Calculated properties

Crystal & Symmetry & Case & Functional & Remark & Result & measured \\
\hline
face-centered cubic ruthenium & - & (111) surface plane, 6.6 Å film & PBEsol & - & work function 5.35 eV & Ru (P63/mmc): work function 4.52 eV (mean of literature values, surface cleanliness less certain) \\
manganese diboride & P6/mmm, #191 & - & SCAN & - & density of states within about 0.4 eV of the Fermi level 0.133 states/eV per atom; largest spin moment on one atom 2.847 μB & ordered moment 2.6 μB (for Mn, 77 K) \\
CoNiGeSi & Pmn2₁, #31 & (010) surface plane, 10.6 Å film & PBE & - & density of states within about 0.2 eV of the Fermi level 0.768 states/eV per atom & - \\
corundum-type indium oxide & R-3c, #167 & - & PBE & doubtful: it includes the strain energy of another functional's geometry & formation energy -1.54 eV/atom & formation enthalpy -925.92 kJ/mol (α, 298 K) \\
trititanium pentoxide & Cmcm, #63 & (001) surface plane, 14.9 Å film & PBE & doubtful: it includes the strain energy of another functional's geometry & surface energy 1.05 J/m2 & - \\
Ga₂ScN₃ & P6₃mc, #186 & neutral F interstitial defect (Fᵢ), 48-atom cell, from the pure elements & PBE & - & formation energy -0.95 eV & - \\
gallium phosphate & I-4, #82 & (100) surface plane, 7.4 Å film & PBE & - & electron affinity 5.32 eV & - \\
HfTi2N3 & P-3m1 & - & LAK & - & density of states within about 0.4 eV of the Fermi level 0.362 states/eV per atom & - \\
NbSi₃C₄ & P3m1, #156 & N incorporated on the C sublattice (N_{C}) (site 4 of 4), 25% N & LAK & - & density of states within about 0.4 eV of the Fermi level 0.197 states/eV per atom & - \\
SnGeS2Te2 & - & sheet & rev-vdW-DF2 & doubtful & work function 5.41 eV & - \\
gray tin (tin) & - & (110) surface plane, 9.4 Å film, hydrogen-capped & r2SCAN & - & electron affinity 4.14 eV & - \\
SiO2 & C2 & B substituting for Si (site 1 of 3), 1 in 8 & WC & - & net spin moment of the cell 1 μB; largest spin moment on one atom 0.377 μB & - \\
Al₃Ag & Pm-3m, #221 & (111) surface plane, 11.6 Å film & revPBE & doubtful: it includes the strain energy of another functional's geometry & surface energy 0.47 J/m2 & - \\
In₂Al₂As₃Sb & Pmm2, #25 & - & PET-MAD-S 1.6 (machine-learned potential) & - & transverse speed of sound in a polycrystal 2.451 km/s; elastic Debye temperature 271.0 K & - \\
Ta₂WMoC₄ & Amm2, #38 & neutral missing Ta atom (V_{Ta}) (site 1 of 2), 24-atom cell & revTPSS & - & density of states within about 0.4 eV of the Fermi level 0.417 states/eV per atom & - \\
In2GaTe2Se & P3m1 & Zn substituting for Ga, 1 in 4 & r2SCAN & - & substitution energy -0.13 eV & - \\